Simulation summary

HSE predicts that LiCuAl2Se4 (space group Pc) has a formation energy of -1.02 eV per atom. r²SCAN predicts that CaMnC (space group P4/nmm, No. 129) has a density of 3.62 g/cm³, an energy above competing phases of 51 meV/atom, a cohesive energy of 4.41 eV/atom and a states at Fermi level of 0.24 per eV per atom. GGA-PBE gives MnVF$_{6}$ (space group R-3, No. 148) a density of 3.18 g/cm³, an energy above competing phases of -19 meV/atom and a cohesive energy of 4.71 eV/atom. r²SCAN+rVV10 predicts that gadolinium triiodide (GdI$_{3}$) (space group R-3, No. 148) has a magnetic moment of 0.00 μB per atom. r²SCAN+rVV10 gives Ag3Au5S4 (space group P-1) a Debye mean of the sound speeds of 1.00 km/s, a highest sound speed in any direction of 2.61 km/s, a lowest sound speed in any direction of 0.60 km/s, an acoustic impedance of a polycrystal of 19.7 MRayl and a least lattice thermal conductivity at 300 K by Cahill's model of 0.28 W/(m K). r²SCAN predicts that La2Ni3Ir (space group R-3m) has a magnetic moment of 0.00 μB per atom. GGA-PBE predicts that EuNi$_{4}$B (space group P6/mmm, No. 191) has a bulk modulus of 139 GPa. r²SCAN predicts that ordered Na$_{0.5}$Li$_{0.5}$BiO$_{2}$ (space group C2, No. 5) has a theoretical band gap of 1.82 eV. r²SCAN+rVV10 gives AuNbI$_{6}$ (space group C2/c, No. 15) a volume of 38.9 Å³ per atom. r²SCAN predicts that Cs$_{2}$CuCoS$_{2}$Cl (space group I-4m2, No. 119) has a volume of 25.6 Å³ per atom. r²SCAN+U gives NaCrF$_{6}$ (space group R-3, No. 148) a formation energy of -2.55 eV per atom. r²SCAN predicts that Co$_{2}$Mn$_{3}$O$_{8}$ (space group Pmn2$_{1}$, No. 31) has a density of 5.29 g/cm³, an energy above competing phases of -7 meV/atom and a cohesive energy of 5.03 eV/atom. In experiments on it, the density is 5.13 g/cm³ (orthorhombic). HSE gives RbSnCl3 (space group Pnma) a theoretical least direct gap of 1.98 eV. r²SCAN gives VWOs (space group P-3m1, No. 164) a largest atomic moment of 0.64 μB, a magnetisation of 0.16 T, a size of the spin polarisation at Fermi level of 47 % and a lead of parallel spins over the best other order of 8 meV per magnetic atom. r²SCAN gives rocksalt lithium fluoride a density of 2.71 g/cm³ and a cohesive energy of 4.40 eV/atom. In the lab, LiF (Fm-3m) shows a density of 2.64 g/cm³ (cubic, 298 K) and a cohesive energy of 4.42 eV per atom (NaCl type). r²SCAN gives RbCuF4 (space group I4/mcm) a magnetic moment of 0.00 μB per atom. r²SCAN+U+rVV10 gives orthorhombic W2Br3Cl3 (space group #38) a magnetic moment of 0.00 μB per atom. GGA-PBE gives Cs4PtCrSe4 (space group P21) a density of 5.22 g/cm³, an energy above competing phases of 60 meV/atom and a cohesive energy of 3.13 eV/atom. r²SCAN predicts that Ra$_{2}$BaTeO$_{6}$ (space group C2/m, No. 12) has a density of 7.66 g/cm³, an energy above competing phases of -25 meV/atom and a cohesive energy of 4.86 eV/atom. r²SCAN predicts that rhodium(III) oxide hydroxide (RhO$_{2}$H) (space group C2/m, No. 12) has a formation energy of -0.97 eV per atom. r²SCAN+rVV10 predicts that K7Si3C32F21 (space group P1) has a Young's modulus of 99 GPa. HSE gives orthorhombic RbK2AuSi4 (space group Pmmn, No. 59) a theoretical band gap of 1.32 eV. r²SCAN+rVV10 gives NaTl$_{2}$BiF$_{6}$ (space group C2/c, No. 15) a formation energy of -2.41 eV per atom. r²SCAN+rVV10 gives PbBi$_{2}$Se$_{4}$ (space group R-3m, No. 166) an exfoliation energy of 18.2 meV/Å².